With PBE+D4, we obtain for Au₅Ca [F4̄3m, #216] a density of states within about 0.4 eV of the Fermi level of 0.318 states/eV per atom.
Calculations on F substituting for N (next to 6 Zr) in Hf3Zr4N7 [P-1] (1 in 14) with r²SCAN yield a substitution energy of 0.52 eV.
Calculations on spinel Cr₂ZnS₄ with r2SCAN+rVV10 yield a largest spin moment on one atom of 2.767 μB.
Calculations on the (010) surface of TiSi [Cmmm] (8.2 Å film) with GGA-PBEsol yield a density of states within about 0.2 eV of the Fermi level of 0.882 states/eV per atom.
With LDA+SOC, we obtain for the point defect P_Se in PtSeTe [P3m1, #156] (11.1% P) a density of states within about 0.4 eV of the Fermi level of 0.319 states/eV per atom.
Calculations on Cd₇ZnTe₈ [P3m1, #156] with MACE-MPA-0 (machine-learned potential) yield a bulk modulus of 35 GPa.
With PET-OMat-S (machine-learned potential), we obtain for BiSbSeTe₂ [C2/m, #12] (remark: doubtful: it includes the strain energy of another functional's geometry) a formation energy of -0.23 eV per atom.
With PET-OMat-S (machine-learned potential), we obtain for a (112̄0)-oriented CuIrRb₃CsC₄ surface [P3m1, #156] (10.9 Å film) a surface energy of 0.21 J/m².